Calculated properties

When the etch step *Ga + *SbH2 + HF(g) → *Ga-F + SbH3(g) (HF turning SbH2 into SbH3; once the site has reacted with 2 HF) on bare GaSb(110) surface (surface area of 1.58 nm² per cell) is calculated with transition-state theory on r2SCAN+rVV10 (remark: not checked against measurements; a higher saddle may lie on the way; the products lie above the transition state; the reference surface relaxed to a lower form), the log10 of the rate of passing over the activation barrier in s⁻¹ per available site, gas reactant at 1 Torr, 25 °C is -1.5, the log10 of the rate of passing over the activation barrier in s⁻¹ per available site, gas reactant at 1 Torr, 250 °C is 0.1, the log10 of the rate of passing over the activation barrier in s⁻¹ per available site, gas reactant at 1 Torr, 600 °C is 1.0, the common logarithm of the elementary-step rate constant in s⁻¹ at 25 °C, referenced to the adsorbed state is 0.2, the common logarithm of the elementary-step rate constant in s⁻¹ at 250 °C, referenced to the adsorbed state is 5.2 and the common logarithm of the elementary-step rate constant in s⁻¹ at 600 °C, referenced to the adsorbed state is 7.9.

When the etch step HF(g) → F (on 1 W) + H (on 1 O) (HF splitting its H-F bond, starting over W and O) on m-WO₃(001), clean surface (surface area of 1.08 nm² per cell) is calculated with transition-state theory on HSE06-D3(BJ)//r2SCAN+rVV10 (remark: not checked against measurements), the log10 of the rate of passing over the activation barrier in s⁻¹ per available site, gas reactant at 1 Torr, 250 °C is 4.7, the log10 of the rate of passing over the activation barrier in s⁻¹ per available site, gas reactant at 1 Torr, 600 °C is 3.5, the common logarithm of the elementary-step rate constant in s⁻¹ at 25 °C, referenced to the adsorbed state is 9.2, the common logarithm of the elementary-step rate constant in s⁻¹ at 250 °C, referenced to the adsorbed state is 10.6 and the common logarithm of the elementary-step rate constant in s⁻¹ at 600 °C, referenced to the adsorbed state is 11.3.